GGA-PBEsol gives FeCo2Ga in Cmmm (+1% biaxial strain in the (001) plane) a distance from iron to the furthest atom in its first coordination sphere of 2.460 Å and a strain perpendicular to the (001) plane of -1.306 %. PBE0@PBE gives monoclinic Al₄As₃Ga₂Sb₃ in Cm, no. 8 (shear strain of +6.75% between the [100] and [010] directions) a calculated bandgap of 1.4 eV.